Relaxed structures from a DFT study of these cases:
- B on Si's site with added H near the interface of HfO2/SiO2 on Si0.75Ge0.25(001) strained to Si
- B on Si's site near the interface of HfO2/SiO2 on Si0.75Ge0.25(001) strained to Si

They can include metastable forms and reference structures, such as a clean host or a free molecule. Learned potentials proposed many of the starting structures, and made any amorphous part.

A periodic cell (BGe22H5Hf33O130Si99, charge -2), relaxed in HSE06:
290
Lattice="10.8885 0 0 0 10.8885 0 1.0626 -0.3853 38.1647" pbc="T T T"
O 2.838 2.755 0.063
O 8.304 8.122 0.114
Si 9.464 9.257 0.246
Si 4.04 3.849 0.266
Si 1.988 7.068 0.338
Si 4.053 9.388 0.328
Si 1.6 1.737 0.366
Si 7.2 6.978 0.444
Si 7.485 1.791 0.537
Si 9.119 3.556 0.53
Si 0.231 8.134 1.546
Ge 2.82 0.057 1.603
Si 5.657 2.751 1.65
Si 8.492 0.033 1.671
Si 3.058 5.503 1.666
Ge 5.573 8.17 1.665
Ge 0.061 2.748 1.789
Ge 8.305 5.388 1.778
Si 4.29 1.367 3.013
Ge 1.548 4.208 3.031
Si 9.811 6.785 3.023
Si 1.511 9.507 3.016
Ge 6.99 9.614 3.014
Si 9.757 1.279 3.196
Si 6.902 4.076 3.155
Si 4.312 6.803 3.151
Si 5.556 -0.018 4.45
Si 8.341 2.703 4.444
Ge 2.928 2.757 4.416
Ge 8.366 8.147 4.382
Si 2.925 8.226 4.426
Si 0.221 5.505 4.494
Si 5.638 5.455 4.525
Si 0.245 10.835 4.499
Si 6.954 1.35 5.748
Si 1.587 1.353 5.83
Si 9.733 4.081 5.806
Si 1.617 6.843 5.81
Si 7.009 6.801 5.847
Si 9.723 9.506 5.794
Si 4.24 4.151 5.854
Si 4.36 9.416 5.911
Si 2.981 0.006 7.142
Ge 8.322 -0.01 7.141
Ge 5.608 2.71 7.145
Si 0.224 2.737 7.166
Si 8.389 5.464 7.18
Ge 11.071 8.139 7.177
Ge 3.045 5.629 7.316
Si 5.73 7.815 7.546
H 6.861 6.924 8.395
Si 9.73 1.363 8.515
Si 1.574 4.146 8.522
Ge 6.941 4.156 8.549
Ge 1.608 9.532 8.546
Si 4.267 1.366 8.575
B 4.272 6.781 8.59
Si 9.704 6.798 8.597
Si 6.975 9.53 8.581
Si 5.488 5.618 9.769
Ge 3.085 8.028 9.788
Si 5.674 0.041 9.926
Si 11.041 -0.02 9.887
Ge 8.328 2.706 9.922
Si 2.939 2.808 9.885
Si 11.1 5.451 9.93
Si 8.345 8.191 9.935
Si 1.541 1.395 11.094
Si 9.691 4.114 11.248
Si 6.921 6.819 11.205
Si 4.347 9.511 11.212
Si 4.328 4.163 11.285
Si 1.597 6.824 11.266
Si 9.697 9.535 11.336
Si 6.989 1.347 11.383
Ge 2.942 0.072 12.442
Ge 11.046 2.658 12.512
Ge 8.287 5.479 12.62
Si 11.111 8.174 12.636
Si 5.638 2.752 12.708
Si 2.973 5.53 12.662
Ge 5.676 8.189 12.708
Si 8.337 -0.025 12.77
Ge 1.554 4.078 13.854
Si 1.639 9.587 13.851
Si 4.27 1.322 14.002
Si 9.759 1.32 14.041
Si 9.717 6.844 14.006
Si 6.969 4.103 14.113
Si 4.233 6.908 14.153
Ge 7.027 9.522 14.311
Si 2.631 2.489 15.179
Si 10.88 5.21 15.173
Si 0.544 0.179 15.262
Si 8.692 2.977 15.275
Si 3.265 8.771 15.313
Si 5.047 10.425 15.346
Si 5.849 5.762 15.406
Si 8.247 7.83 15.579
O 1.564 1.374 15.726
O 9.787 4.109 15.782
O 7.067 6.746 15.884
H 0.729 5.835 16.296
O 8.152 2.218 16.636
O 3.075 3.269 16.55
O 11.194 10.26 16.692
H 5.267 -0.023 16.758
O 5.151 5.385 16.848
O 2.491 8.664 16.81
O 8.904 8.059 17.097
Si 1.284 9.37 17.637
Si 7.871 2.715 18.133
Si 2.599 3.375 18.077
O 6.477 3.533 18.116
O 1.08 3.979 18.22
Si 5.317 4.646 18.25
O 10.049 5.918 18.188
Si 9.8 7.511 18.325
O 11.228 8.264 18.36
O 9.233 3.469 18.64
O 2.67 1.914 18.749
O 3.827 4.214 18.763
Si 10.514 4.483 18.779
O 1.955 10.262 18.828
O 7.509 1.486 19.106
O 5.924 5.577 19.446
Si 2.053 0.754 19.653
O 9.035 7.761 19.782
O 11.439 1.259 20.046
O 6.665 10.08 20.137
Si 7.534 0.552 20.399
O 10.725 4.692 20.367
O 9.116 0.241 20.651
Si 6.368 5.183 20.947
O 2.909 0.581 21.017
Si 10.391 1.023 21.218
O 7.811 4.539 21.253
Si 9.197 7.981 21.373
Hf 5.996 8.786 21.435
O 5.268 4.16 21.598
O 6.358 6.649 21.666
O 7.05 1.223 21.783
O 3.24 5.766 21.836
O 10.34 8.942 21.812
Hf 9.712 4.459 21.962
O 10.032 2.404 22.069
O 4.153 8.233 22.059
O 9.316 6.566 22.223
O 7.841 8.539 22.189
O 2.839 3.156 22.333
O 1.556 7.713 22.319
Si 3.878 4.374 22.352
O 11.062 0.281 22.498
Si 3.014 7.194 22.539
O 5.43 10.242 22.732
Hf 3.118 1.04 22.914
O 11.268 4.801 23.311
Hf 0.699 9.241 23.3
O 2.6 9.965 23.447
Hf 7.571 6.62 23.472
Hf 6.572 0.848 23.669
O 4.876 1.923 23.725
O 1.583 1.824 23.888
O 3.834 4.601 24.009
O 6.462 5 23.991
Hf 10.434 1.547 24.109
O 8.846 4.862 24.111
O 8.402 1.977 24.165
O 3.344 7.21 24.211
O 5.878 7.597 24.216
Hf 1.837 3.832 24.338
Hf 4.448 9.191 24.283
O 11.456 7.831 24.829
Hf 10.416 6.033 24.884
O 8.716 7.433 24.938
O 10.638 10.615 24.899
O 6.219 10.154 25.051
O 3.711 0.324 25.244
Hf 7.494 3.604 25.177
Hf 5.038 5.913 25.156
O 11 3.06 25.424
O 1.368 5.485 25.614
O 6.565 1.676 25.678
Hf 4.529 2.178 25.863
O 2.71 3.006 26.054
O 5.579 4.002 26.097
Hf 2.153 7.313 26.176
O 3.706 8.769 26.187
O 6.692 6.265 26.496
O 3.748 6.02 26.671
O 8.608 9.763 26.682
O 9.783 5.998 26.764
Hf 6.825 -0.244 26.911
Hf 8.3 7.573 26.94
O 1.46 0.767 27.021
O 1.282 9.118 27.04
Hf 10.528 10.424 26.956
O 7.982 3.75 27.072
Hf 3.022 10.463 27.081
O 9.93 1.451 27.211
Hf 0.938 2.705 27.328
O 4.695 0.897 27.512
O 6.497 8.83 27.724
Hf 6.51 4.913 28.063
O 1.947 6.901 28.231
O 9.973 7.931 28.182
O 7.26 1.141 28.339
O 10.386 3.913 28.358
Hf 8.874 2.496 28.548
O 2.241 3.783 28.481
O 4.909 3.684 28.639
Hf 3.38 5.464 28.662
O 8.024 6.172 28.706
Hf 9.956 5.854 28.915
O 5.217 6.399 29.007
O 2.774 9.717 29.047
O 10.622 10.324 29.032
Hf 0.829 8.504 29.148
Hf 5.597 1.88 29.373
O 0.92 1.866 29.516
O 7.301 3.464 29.573
Hf 5.764 8.336 29.558
O 5.412 10.495 29.821
O 3.727 1.51 30.051
O 11.069 6.925 30.267
O 9.272 1.867 30.427
Hf 2.353 2.97 30.37
O 2.894 5.098 30.538
O 7.374 8.208 30.535
Hf 3.616 10.371 30.698
Hf 10.894 0.479 30.751
O 9.546 4.646 30.909
O 4.415 8.486 31.057
O 0.888 9.349 31.051
O 5.849 2.499 31.405
Hf 7.93 3.238 31.575
O 1.943 0.838 31.757
O 1.06 3.678 31.825
Si 10.58 4.487 32.133
Si 7.715 8.394 32.103
O 3.507 3.379 32.223
O 7.071 4.919 32.245
O 9.174 7.828 32.342
Hf 11.164 7.86 32.332
O 9.877 0.094 32.436
O 2.4 7.206 32.422
O 7.475 9.938 32.479
Hf 2.517 5.179 32.638
Si 4.828 2.592 32.683
O 7.807 1.687 32.773
O 11.243 5.802 32.775
O 6.51 7.58 32.917
O 3.204 9.831 32.856
O 4.248 1.101 33.006
Si 8.41 0.237 33.095
O 4.733 5.948 33.103
Hf 4.053 7.944 33.144
Si 2.737 0.466 33.155
O 9.761 3.577 33.228
Si 6.381 5.931 33.266
O 5.426 3.295 34.017
O 11.163 8.715 34.104
O 1.913 0.774 34.462
O 2.453 5.202 34.583
O 8.257 0.057 34.708
O 7.185 5.833 34.67
Si 9.979 3.417 34.906
O 3.415 7.602 34.976
O 11.509 2.867 35.215
O 8.782 2.481 35.397
O 9.624 4.896 35.42
O 9.253 7.446 35.394
O 3.481 2.513 35.463
O 6.191 1.543 35.65
Si 1.952 1.937 35.614
Si 5.106 2.773 35.56
Si 2.44 6.442 35.626
Si 10.741 8.128 35.551
Si 7.801 1.222 35.738
Si 8.482 6.045 35.651
O 11.815 6.962 35.845
O 5.44 3.758 36.8
O 10.812 9.183 36.795
O 1.867 1.239 37.055
O 2.832 5.879 37.084
O 7.868 5.965 37.136
O 8.123 0.772 37.229
H 10.64 3.571 37.347
H 5.755 9.578 37.275
O 3.994 7.918 37.99
